A neutral vacancy on the W sublattice (site 3 of 3) in MoW6Nb (space group P4/mmm, No. 123) (calculated in a cell of 32 atoms) was studied in HSE, where its density of states N(E) averaged over approximately EF ± 0.4 eV equals 0.399 states/eV per atom. Ag substituting for Cu (4-fold site) in Cu5MgO8 (space group I-4m2, No. 119) (substituted fraction x = 1/10) was studied in N12 (remark: not the ground state), where its density of states N(E) averaged over approximately EF ± 0.4 eV equals 1.054 states/eV per atom, its total spin magnetic moment of the cell equals 0.001 μB and its maximum spin magnetic moment on a single atom equals 0.000 μB. Within GFN1-xTB (tight binding), W3NbS7Se (space group P3m1, No. 156) is found to have a density of states N(E) averaged over approximately EF ± 0.4 eV of 0.300 states/eV per atom. A neutral Ge vacancy (4-fold site) in Sr2Cu4InGe3 (space group P-4m2) (30-atom cell) was studied in OFR2, where its density of states N(E) averaged over approximately EF ± 0.4 eV equals 0.466 states/eV per atom.